At the rigid-ion Morse (force field) level, GeSiO4 (space group C2) (-1.6% biaxial strain in the (001) plane) shows a mean biaxial stress (tension positive) of -1.438 GPa.
According to GGA-PBEsol, W2MoO9 (space group Cmmm) (+3.6% biaxial strain in the (001) plane) has a mean biaxial stress (tension positive) of 14.34 GPa.
According to GGA-PBE, MoRe2O9 (space group P4/mmm) (+1.2% biaxial strain parallel to (001)) has a mean biaxial stress (tension positive) of 7.092 GPa.
According to GGA-PBEsol, RuCo3GeSi3 (space group R3) (+0.75% biaxial strain in the (0001) plane) (remark: doubtful) has a mean biaxial stress (tension positive) of 2.701 GPa.
According to rev-vdW-DF2, ZnPtO2 (space group P4/nmm) (-2.25% biaxial strain parallel to (001)) has a mean biaxial stress (tension positive) of -12.35 GPa.
At the GGA-PBE level, stannite copper cadmium tin selenide (space group I-42m) (+1% biaxial strain parallel to (001)) (remark: doubtful) shows a mean biaxial stress (tension positive) of 0.516 GPa.
At the GGA-PBEsol level, ordered Hf0.5Ti0.5O2 (space group P-421m) (under biaxial strain of +2.4% in the (001) plane, other dimensions fixed) shows a mean biaxial stress (tension positive) of 9.285 GPa.
At the GGA-PBEsol level, K2HgO2 (space group I4/mmm) (-2% biaxial strain in the (110) plane) shows a mean biaxial stress (tension positive) of -2.081 GPa.
At the GGA-PBE level, Pb2SeTe (space group Pm) (-3% biaxial strain in the (010) plane) shows a mean biaxial stress (tension positive) of -2.575 GPa.
According to GGA-PBEsol, Al2InN3 (space group Cm) (under biaxial strain of +3% in the (010) plane, other dimensions fixed) has a mean biaxial stress (tension positive) of 11.31 GPa.
At the GGA-PBEsol level, 4H-germanium (space group P63/mmc) (+2.25% biaxial strain parallel to (10-10)) shows a mean biaxial stress (tension positive) of 3.234 GPa.
At the r²SCAN level, Al2Ga (space group P-3m1) (+2.4% biaxial strain parallel to (0001)) (remark: doubtful: the k-mesh, or the interpolation on it, may be too coarse) shows a mean biaxial stress (tension positive) of 2.385 GPa.
At the GGA-PBEsol level, SrHfO3 (space group P4/mbm) (-4.5% biaxial strain in the (110) plane, other dimensions held) shows a mean biaxial stress (tension positive) of -25.19 GPa.
At the GGA-PBEsol level, Sn8AgAu (space group C222) (under biaxial strain of +1.5% in the (001) plane, other dimensions fixed) shows a mean biaxial stress (tension positive) of 1.868 GPa.
At the GGA-PBE level, SnNiCuAg (space group F-43m) (+0.5% biaxial strain parallel to (001)) (remark: doubtful) shows a mean biaxial stress (tension positive) of 0.318 GPa.
At the r2SCAN+D3(BJ) level, SnF2Br2 (space group Cmmm) (-2.4% biaxial strain in the (010) plane) shows a mean biaxial stress (tension positive) of -3.530 GPa.
At the PBE+D3(BJ) level, palladium disulfide (space group Pbca) (under biaxial strain of -2.4% in the (001) plane, other dimensions fixed) shows a mean biaxial stress (tension positive) of -6.498 GPa.
At the GGA-PBE level, α-germanium nitride (under biaxial strain of -2.4% in the (0001) plane, other dimensions fixed) shows a mean biaxial stress (tension positive) of -10.24 GPa.
At the GGA-PBEsol level, orthorhombic perovskite BTO (+3% biaxial strain parallel to (001)) shows a mean biaxial stress (tension positive) of 9.088 GPa.
At the GGA-PBE level, α-quartz SiO2 (space group P3221) (+3% biaxial strain in the (0001) plane, other dimensions held) (remark: doubtful) shows a mean biaxial stress (tension positive) of 2.733 GPa.
At the GGA-PBEsol level, TaCu2KSe4 (space group Ama2) (under biaxial strain of +2% in the (010) plane, other dimensions fixed) (remark: doubtful) shows a mean biaxial stress (tension positive) of 1.204 GPa.
According to GGA-PBEsol, Cu5Ca (space group P6/mmm) (+0.5% biaxial strain parallel to (11-20)) (remark: doubtful) has a mean biaxial stress (tension positive) of 0.952 GPa.
At the GGA-PBE level, Ba2NbSnO6 (space group P4/mmm) (-1.5% biaxial strain in the (001) plane) shows a mean biaxial stress (tension positive) of -4.613 GPa.
At the GGA-PBEsol level, SnIn6 (space group C2/m) (-1.5% biaxial strain parallel to (001)) shows a mean biaxial stress (tension positive) of -1.466 GPa.